compound	case	theory	remark	result
H-terminated Ge(100)-(2×1) (one H per dimer atom)	band of the rock of CH3 bonded to C (mixed with the skeletal bend at N bonded to two C and Hf; skeletal bend at Hf bonded to Ge and three N; the 3rd highest in wavenumber of 3 such; 2 modes per cell) at the reacting site after the step Ge-H* + Hf(NEtMe)4 → Ge-Hf(NEtMe)3* + HNEtMe, simulation cell of 1.3 nm²	GGA-PBEsol	not checked against measurements; the product may have lower forms; rough, from few k-points	in-plane infrared intensity Ix + Iy per cell 41 km/mol
amorphous SiO2 surface carrying 4.1 × 10¹⁴ OH/cm²	band of the N-C stretch of CH3 bonded to N (mixed with the C-C stretch of CH3 bonded to C; one mode per cell) at the reacting site after the step (O)2Hf(NEtMe)2* + H2O → (O)2Hf(NEtMe)(OH)* + HNEtMe (earlier: Hf(NEtMe)4 binds at O-H and loses NEtMe as HNEtMe, then the grafted group loses NEtMe as HNEtMe to another O-H), simulation cell of 1.5 nm²	r2SCAN+rVV10	not checked against measurements; one small patch, and a learned potential made the glass; the product may have lower forms	IIR per cell (E ⊥ surface) 0.9 km/mol